formula; system; functional; remark; IP [eV]
BaBi2Te4; 2D sheet, constrained to the PbBi2Te4 lattice; PBEsol; -; 5.6
ZrSSe; 2D sheet; HSE06; doubtful; 6.3
Hf2SSe3; 2D sheet; PBE; -; 5.7
Sn2ZrTiS8; 2D sheet; HSEsol; -; 7.1